We ran r²SCAN+D4 on the (100) Cd1 O3 Zn2 surface in I-4m2 (8.3-Å-thick slab) and found that its computed band gap is 0.99 eV.
When Cl2 Hf1 Te2 in C2/m is calculated with r²SCAN+D3(BJ), the volume is 27.4 Å³ per atom.
We ran DFT-HSE06 on a neutral O vacancy (site 2 of 2) in ScV2AlO6 in R3 (40-atom cell) and found that its density of states within about 0.4 eV of the Fermi level is 0.032 states/eV per atom, its spin polarisation near the Fermi level is 99.98 %, its net spin moment of the cell is 16 μB and its largest spin moment on one atom is 2.102 μB.
When the (11-20) Ca1 Si1 Zn1 surface in P6_3/mmc (10.4-Å-thick slab) is calculated with DFT-HSE06, the computed band gap is 0.63 eV.
When the (010) Ga1 Ir1 La1 Y1 surface in Amm2 (6.2-Å-thick slab) is calculated with DFT-r2SCAN, the surface energy is 1.06 J/m².
When a neutral Va_Fe center in Fe1 Mn2 S4 in Cm (supercell of 28 atoms) is calculated with DFT-PBEsol (remark: doubtful), the mean outward shift of the defect site's first shell of neighbours is 0.118 Å and the largest shift of a host atom is 0.219 Å.
We ran DFT-PBEsol on the (11-20) C1 Mn2 Zn1 surface in R3m (5.6-Å-thick slab) and found that its surface energy is 2.29 J/m².
We ran vdW-DF3-opt1 on As1 S2 in P-3m1 and found that its density of states within about 0.4 eV of the Fermi level is 0.455 states/eV per atom.
When the (110) Al4 Cu1 Ni2 Pt1 surface in P4mm (10.3-Å-thick slab) is calculated with DFT-HSE06, the work function is 4.83 eV.
When the (10-10) Cd6 S2 Se3 Te1 surface in P31m (19.3-Å-thick slab) is calculated with rSCAN, the electron affinity is 4.42 eV.
We ran DFT-r2SCAN on Se substituting for P (9-fold site) in Mn3Ru3ZnP4 in P-6m2 (1 in 12) and found that its substitution energy is 2.22 eV.
When an I_Se center in Cu1 Gd1 O1 Se1 in P4/nmm (1 out of 8) is calculated with DFT-PBEsol, the mean distance from the doped site to its 4 nearest neighbours is 3.154 Å and the change in volume per atom is 4.859 %.
We ran DFT-r2SCAN on ordered Ag2Te0.5Se2.5 in I4/m and found that its density of states within about 0.4 eV of the Fermi level is 0.482 states/eV per atom.
When the (110) Ag1 Ca5 Pd4 surface in P4/mmm (5.0-Å-thick slab) is calculated with DFT-HSE06 (remark: doubtful), the work function is 2.75 eV.
We ran DFT-r2SCAN on a neutral In vacancy (site 1 of 2) in Ti12AgIn3 in P4/mmm (32-atom cell) and found that its density of states within about 0.4 eV of the Fermi level is 1.340 states/eV per atom.
We ran DFT-PBEsol on Cr1 P1 Pd5 in P4/mmm and found that its density of states within about 0.4 eV of the Fermi level is 0.703 states/eV per atom, its spin polarisation near the Fermi level is 72.10 % and its largest spin moment on one atom is 3.125 μB.